Simulation summary

Compound & Method & Remark & Result \\
\hline
glassy As$_{40}$Te$_{50}$Se$_{10}$ & r2SCAN+rVV10 & a learned potential made the glass; this method failed its lab check; its conductivities tend to be low & Allen–Feldman thermal conductivity κ$_{AF}$ at T = 600 K 0.134 W/(m K) \\
glassy Ag$_{21}$Te$_{79}$ & r2SCAN+rVV10 & a learned potential made the glass; this method failed its lab check; its conductivities tend to be low & Allen–Feldman thermal conductivity κ$_{AF}$ at T = 100 K 0.166 W/(m K); Allen–Feldman thermal conductivity κ$_{AF}$ at T = 150 K 0.173 W/(m K); Allen–Feldman thermal conductivity κ$_{AF}$ at T = 200 K 0.175 W/(m K); Allen–Feldman thermal conductivity κ$_{AF}$ at T = 250 K 0.176 W/(m K); Allen–Feldman thermal conductivity κ$_{AF}$ at T = 400 K 0.177 W/(m K); Allen–Feldman thermal conductivity κ$_{AF}$ at T = 500 K 0.178 W/(m K) \\
glassy B$_{63}$H$_{30}$N$_7$ (1.746 g/cc) & r2SCAN+rVV10 & a learned potential made the glass; this method failed its lab check; its conductivities tend to be low & Allen–Feldman thermal conductivity κ$_{AF}$ at T = 600 K 1.00 W/(m K) \\
glassy 46.2Al$_2$O$_3$–48.5ZrO$_2$–5.3Nb$_2$O$_5$ (mol%) & r2SCAN+rVV10 & a learned potential made the glass; this method failed its lab check; its conductivities tend to be low & Allen–Feldman thermal conductivity κ$_{AF}$ at T = 100 K 0.472 W/(m K); Allen–Feldman thermal conductivity κ$_{AF}$ at T = 150 K 0.713 W/(m K); Allen–Feldman thermal conductivity κ$_{AF}$ at T = 200 K 0.898 W/(m K); Allen–Feldman thermal conductivity κ$_{AF}$ at T = 250 K 1.04 W/(m K); Allen–Feldman thermal conductivity κ$_{AF}$ at T = 400 K 1.27 W/(m K); Allen–Feldman thermal conductivity κ$_{AF}$ at T = 500 K 1.34 W/(m K) \\
glassy Ge$_{31}$Sb$_{31}$Se$_{38}$ & r2SCAN+rVV10 & a learned potential made the glass; this method failed its lab check; its conductivities tend to be low & Allen–Feldman thermal conductivity κ$_{AF}$ at T = 100 K 0.151 W/(m K); Allen–Feldman thermal conductivity κ$_{AF}$ at T = 150 K 0.159 W/(m K); Allen–Feldman thermal conductivity κ$_{AF}$ at T = 200 K 0.162 W/(m K); Allen–Feldman thermal conductivity κ$_{AF}$ at T = 250 K 0.164 W/(m K); Allen–Feldman thermal conductivity κ$_{AF}$ at T = 400 K 0.165 W/(m K); Allen–Feldman thermal conductivity κ$_{AF}$ at T = 500 K 0.166 W/(m K) \\
glassy Sb$_{27}$Ge$_{17}$Se$_{56}$ & r2SCAN+rVV10 & a learned potential made the glass; this method failed its lab check; its conductivities tend to be low & Allen–Feldman thermal conductivity κ$_{AF}$ at T = 600 K 0.160 W/(m K) \\
glassy C$_{42}$H$_{29}$Si$_{29}$ (2.034 g/cc) & r2SCAN+rVV10 & a learned potential made the glass; this method failed its lab check; its conductivities tend to be low & Allen–Feldman thermal conductivity κ$_{AF}$ at T = 600 K 0.932 W/(m K) \\
glassy 80HfO$_2$–8.1Y$_2$O$_3$–11.9TiO$_2$ (mol%) & r2SCAN+rVV10 & a learned potential made the glass; this method failed its lab check; its conductivities tend to be low & Allen–Feldman thermal conductivity κ$_{AF}$ at T = 100 K 0.413 W/(m K); Allen–Feldman thermal conductivity κ$_{AF}$ at T = 150 K 0.578 W/(m K); Allen–Feldman thermal conductivity κ$_{AF}$ at T = 200 K 0.703 W/(m K); Allen–Feldman thermal conductivity κ$_{AF}$ at T = 250 K 0.795 W/(m K); Allen–Feldman thermal conductivity κ$_{AF}$ at T = 400 K 0.942 W/(m K); Allen–Feldman thermal conductivity κ$_{AF}$ at T = 500 K 0.987 W/(m K) \\